Simulation summary

With r2SCAN, we obtain for a Ti6AuSb(221) slab in Pm-3 a surface energy of 2.0 J/m2.
With r²SCAN+rVV10, we obtain for the (001) surface of HgCdAsBr in Pmma a surface energy of 0.2 J/m2.
With r2SCAN, we obtain for a Sc6Co2Al(111) slab in Immm a surface energy of 1.4 J/m2.
With r2SCAN, we obtain for the (110) surface of PbZrO3 in Pbam a surface energy of 1.0 J/m2.